Computed values

F on O's site next to Li on Ga's site in beta-Ga2O3 (space group C2/m) (charge 0, spin 1/2, on the Ga site with 4 O at a mean 1.84 Å and the O site with 3 Ga at a mean 1.91 Å, about C1 symmetry, nucleus: O with 3 Ga at 1.85 to 1.99 Å, 2.54 Å from the atom with the most spin) was studied in PBEsol on HSE06 geometries, where its isotropic ¹⁷O hyperfine coupling a equals -21.0 MHz, its axial ¹⁷O hyperfine coupling b (A∥ = a + 2b) equals -28.0 MHz, its quadrupole coupling eQVzz/h of ¹⁷O equals 2.72 MHz and its net spin on the atom (in its Voronoi cell) equals 0.174 electrons.
Within DFT-r2SCAN, cleavage on the (100) plane of titanium aluminide (space group P4/mmm) (L1_0 ordered structure) (remark: this method missed its lab check; r2SCAN probably overstates the clean faces' magnetism; leaves out plastic flow and lattice trapping) is found to have a Griffith mode-I fracture toughness (lowest over the crack front's directions) of 0.76 MPa m^0.5 and a Griffith mode-I fracture toughness (highest over the crack front's directions) of 0.82 MPa m^0.5.
A Ca–Hf defect pair (Ca_Y–Hf_Y) in cubic yttrium oxide (charge +1, spin 1/2, on the Y site with 6 O at a mean 2.28 Å and the Y site with 6 O at a mean 2.28 Å, about C1 symmetry, nucleus: O with 4 Y at 2.22 to 2.37 Å, 2.99 Å from the atom with the most spin) was studied in DFT-HSE06, where its net p spin on the atom (in its PAW sphere) equals 0.037 electrons.
A C atom (in CHO2; bonded to H and 2 O) of reacted HCOOH (split into CHO2 (on La) and H (on O)) on (0001) face of hexagonal-phase La2O3 after hydroxylation, with OH at an areal density of 10.0 nm⁻² (adsorbate coverage of 0.83 per nm²) was studied in r²SCAN on r²SCAN+rVV10 geometries (remark: one of several forms of this termination; the surface is metastable, as it has a lower form; other products may be lower; a little less sure, as it converged slowly), where its Bader charge of C (with the core hole, counting its charge) equals 0.50 e and its adsorbate's gain of Bader electrons with the core hole (which overstates the charge transfer) equals 0.16.
Within DFT-r2SCAN, cadmium telluride (space group F-43m) (under uniaxial strain perpendicular to (100), in-plane lattice parameters fixed) is found to have a volume change (at 18% tensile strain) of 18.0 %, a volume change (at 21% tensile strain) of 21.0 % and a volume change (at 24% tensile strain) of 24.0 %.
Within RPBE//rev-vdW-DF2, the bond-breaking step that turns adsorbed C2H4 into adsorbed CH2CH plus hydrogen adatom on Si/Ti-terminated Ti5Si3(0001) (remark: the program warned about an electronic state) is found to have an activation barrier from the adsorbed reactant of 0.89 eV and an energy of the transition state relative to the gas-phase reactant of -0.17 eV.
Within collision theory for hard spheres 5 Å across, the gas-phase insertion MoO2Cl2 + SiHCl → MoO2(SiHCl2)Cl (remark: not checked against measurements; no saddle was found, and the real rate may be far lower; one step's saddle wasn't found in DFT; may be far slower at low pressure) is found to have a log10 of an upper bound on the rate constant in cm³ molecule⁻¹ s⁻¹ (100 °C, high-pressure limit) of -9.5, a log10 of an upper bound on the rate constant in cm³ molecule⁻¹ s⁻¹ (200 °C, high-pressure limit) of -9.4, a log10 of an upper bound on the rate constant in cm³ molecule⁻¹ s⁻¹ (300 °C, high-pressure limit) of -9.4 and a log10 of an upper bound on the rate constant in cm³ molecule⁻¹ s⁻¹ (400 °C, high-pressure limit) of -9.4.
the reactant complex of the gas-phase protolysis TaBr5 + CH3CH(CH3)OH → Ta(CH3CH(CH3)O)Br4 + HBr (singlet) was studied in ωB97X-D3(BJ), where its Ta-Br distance (bond that the reaction breaks) equals 2.49 Å, its Ta-Br Mayer bond order (bond that the reaction breaks) equals 1.05, its H-O distance (bond that the reaction breaks) equals 0.97 Å, its H-O Mayer bond order (bond that the reaction breaks) equals 0.92, its Ta-O distance (bond that the reaction forms) equals 2.23 Å and its Ta-O Mayer bond order (bond that the reaction forms) equals 0.39.
An F atom (bonded to C, and to Al of the surface) of intact adsorbed octafluorocyclobutane on pristine AlN (10-10) facet (adsorbate coverage of 1.08 per nm²) was studied in r²SCAN ΔSCF on r²SCAN+rVV10 geometries (remark: not checked against measurements), where its initial-state part of the F 1s shift (relative to F bonded to C in gaseous C4F8) equals 1.48 eV.
A C atom (bonded to H and 2 C; one of 2 alike) of intact adsorbed thiophene on bare (-111) surface of monoclinic HfO2 (adsorbate coverage of 0.76 per nm²) was studied in PBEsol ΔSCF on r²SCAN+rVV10 geometries (remark: its lab check passed, but had no case like this), where its core-level C 1s binding energy (from the vacuum level of the adsorbate-free surface, calibrated to one measured line) equals 290.30 eV.
Within r²SCAN with a full core hole, an O atom (neighbours Ga at 1.86 Å (which has 4 O), Zn at 1.97 Å (4 O), In at 2.15 Å (5 O), Zn at 2.31 Å (5 O)) in amorphous InGaZnO_x (In/Ga/Zn molar ratio 1/1/2) (melt-quench model no. 5, without defects, 1 eV smearing, energy calibration from the experimental ZnO peak position) (remark: not checked against measurements; a learned potential made the glass) is found to have a peak cross-section of the O K-edge absorption (1st of 2 peaks) of 1.06 Mb and a peak cross-section of the O K-edge absorption (2nd of 2 peaks) of 0.95 Mb.
a Si dangling bond (backed by two Si and one Ge) with added NH2 near the interface of SiO2 on Si0.5Ge0.5(001) strained to Si (Si0.5Ge0.5 side of interface 2, d = 0.8 Å) was studied in DFT-HSE06 (remark: one site in one model; the site was built around H, so may be tight; a lower structure may be missing; its depth differs with its charge; not checked against measurements), where its passivation reaction energy (negative if exothermic) exchanging atoms with N2 molecules and H2 molecules (Fermi level at mid-gap of Si0.5Ge0.5) equals -1.95 eV and its passivation reaction energy (negative if exothermic) from NH3, releasing 1/2 H2 (Fermi level at mid-gap of Si0.5Ge0.5) equals -0.84 eV.
Within r²SCAN+rVV10, the ligand transfer F* + Zn(acac)2 → acac* + ZnF(acac), which hands acac to a top Si atom (originally bonded to 3 O and 1 F) on α-cristobalite SiO2(101), θ(F) = 4.9 nm⁻² (1.63 nm² slab cell) (remark: not checked against measurements) is found to have an adsorption energy before reaction (negative if bound) of -0.60 eV and a reaction energy (from the separated reactants to the separated products) of 1.02 eV.
Within DFT-r2SCAN, F at a vacancy of Ni near Ni on Al's site in Ni2Al3 (space group P-3m1) (replacing one 2d Al atom) (remark: another form has nearly the same energy) is found to have a relaxation volume (180-site supercell) of 1.3 Å³, a distance from the defect atom to the nearest Al atom of 1.77 Å and a Bader charge of the F defect atom of -1.04 e.
outward diffusion of H at the W(100) surface (1.2 H atoms/nm², from its most stable site 2.15 to 4.3 Å deep to that up to 2.15 Å deep, no tunneling) was studied in rev-vdW-DF2 + harmonic transition-state theory (remark: this method missed its lab check), where its log10 of the rate constant in s⁻¹ (200 °C) equals 9.8, its log10 of the rate constant in s⁻¹ (300 °C) equals 10.4 and its log10 of the rate constant in s⁻¹ (400 °C) equals 10.9.
Vacancy-mediated Be diffusion in TiTaN2 (space group I41/amd) (atomically ordered alloy, impurity substituting for nitrogen and paired with a vacant nitrogen site) was studied in PBEsol on r²SCAN geometries (remark: the same calculation in r2SCAN missed its lab check), where its activation energy of diffusion at a fixed vacancy concentration equals 1.88 eV.
the reaction Ir(acac)3* → Ir(CH3C(O)CC(CH3)O)(acac)2* + H* on Ir(111) precovered with 3.7 CO per nm² (1.61 nm² cell, acac: acetylacetonate) was studied in harmonic transition-state theory on rev-vdW-DF2 (remark: this method missed its lab check on clean surfaces' barriers; any barrier to entering the layer is left out; may be too fast, as any rise to the separated fragments isn't counted), where its log10 of the reaction probability per collision from the gas (300 °C, if the layer doesn't block it) equals 0.0.
Within r²SCAN+rVV10, one N2 molecule on free-standing 1L 1H-MoS2 with a closest-spaced pair of S vacancies, one in the upper and one in the lower face (noncovalently adsorbed) (remark: the molecule can also react with the sheet) is found to have a N-N bond length in the molecule of 1.099 Å, a largest displacement of an atom of the sheet of 0.00 Å and a net spin moment of 0.00 μB.
Within rev-vdW-DF2, surface-bound Al(CH3CH(CH2)CH3)Cl2 on NiAl (100), Al-terminated is found to have a shortest bond from adsorbate Al to surface Al of 2.54 Å, a shortest bond from adsorbate Cl to surface Al of 2.34 Å, a Al-C bond length within the adsorbate of 1.98 Å, a longest C-C bond length within the adsorbate of 1.54 Å and a longest Al-Cl bond length within the adsorbate of 2.40 Å.
Within DFT-r2SCAN, a Si–H defect pair (Si_As–H_i) in c-boron arsenide (charge 0, Cs symmetry, atom: the defect's Si, with 1 H and 3 B as neighbours) is found to have an on-site force constant (stiffest axis, with all other atoms held) of 22.5 eV/Å², an on-site force constant (middle axis, with all other atoms held) of 22.3 eV/Å² and an on-site force constant (softest axis, with all other atoms held) of 15.0 eV/Å².
Within r²SCAN with semicore states, an O atom (bonded to 1 In and 3 Ga at 1.91 to 2.16 Å) in amorphous In-Ga mixed oxide with a molar In-to-Ga ratio of 1:2 (no defects, quench #7) (remark: such values missed their lab check; a learned potential made the glass) is found to have a quadrupole coupling C_Q of ¹⁷O of -3.39 MHz.
Within PBEsol on HSE06 geometries, a Mg–C defect pair (Mg_Si–C_i) in 4H-silicon carbide (4H polytype, charge +1, spin 1/2, on the quasi-cubic site of Si, about Cs symmetry, nucleus: Si with 4 C at 1.87 to 1.88 Å, 2.52 Å from the atom with the most spin, mean of 2 alike) (remark: the isotropic part lacks core polarization) is found to have an isotropic ²⁹Si hyperfine coupling a of -42.5 MHz and an axial ²⁹Si hyperfine coupling b (A∥ = a + 2b) of -1.70 MHz.
Within DFT-r2SCAN, gallium antimonide (space group F-43m) ((111)[11-2] shear superimposed on a constant hydrostatic tensile stress of 2 GPa, other stress components relaxed, stress and strain relative to the hydrostatic state) is found to have a volume change (at 21% shear strain) of -0.5 %, a volume change (at 24.5% shear strain) of -0.9 %, a volume change (at 28% shear strain) of -1.4 %, a volume change (at 31.5% shear strain) of -2.1 %, a volume change (at 35% shear strain) of -2.8 % and a volume change (at 38.5% shear strain) of -3.7 %.
Within LAK on r²SCAN geometries, an O atom (of a hydroxyl; neighbours Ga at 1.85 Å (which has 4 O), Ga at 1.87 Å (4 O); H at 1.053 Å; 1.05 Å from the defect) at interstitial H (charge +1; as a hydroxyl; nearest metals Ga at 2.2 Å, Ga at 2.4 Å, Ga at 2.6 Å, Ga at 3.1 Å and Zn at 3.3 Å) in amorphous Ga-Zn mixed oxide with a molar Ga-to-Zn ratio of 2:1 (remark: such values missed their lab check; a learned potential made the glass) is found to have a quadrupole coupling C_Q of ¹⁷O of 4.95 MHz and a field-gradient asymmetry η of 0.51.